Calculated properties

Within HSE06, interstitial H near the interface of pseudomorphic Si0.5Ge0.5 on Si(001) (6.8 Å into the Si from interface 1, bonded to 2 Si at charge +1, bonded to 1 Si at charge -1) (remark: one site in one model; this method missed its lab check) is found to have an isotropic Si-29 hyperfine coupling of the atom with the most spin (charge state 0) of -112.3 MHz. Within HSE06 on r2SCAN geometries, an O atom (bonded to 4 In; 3.18 Å from the defect) at interstitial H (charge -1; as a hydroxyl; nearest metals In at 2.4 Å, In at 2.5 Å, In at 2.6 Å, In at 2.9 Å and In at 3.1 Å) in In-Ga-Zn oxide (amorphous, 10:1:1 metal atomic ratio) (remark: such values missed their lab check; a learned potential made the glass; it may ionize in a larger cell; metals trap two of the electrons, and in HSE06 such forms are almost never as stable as charge +1) is found to have a quadrupole coupling C_Q of ¹⁷O of 2.40 MHz.